Computed values

[PBEsol] Cd2PtSn (space group Cmc2_1), +0.5% uniaxial strain along [001]: volume = 20.3 Å³ per atom
[HSE12s] MgCl2, sheet, +1% biaxial strain in its plane: calculated band gap = 7.62 eV
[rev-vdW-DF2] MgPb5O6 (space group P4mm), at 3 GPa: calculated band gap = 1.08 eV
[r²SCAN] Pb4BeS4Te (space group I4/m): density = 7.149 g/cm³, mean distance to the nearest neighbour = 2.557 Å, lattice constant a = 9.309 Å, lattice constant c = 5.863 Å, mean distance from the Be site to its 6 nearest neighbours = 2.558 Å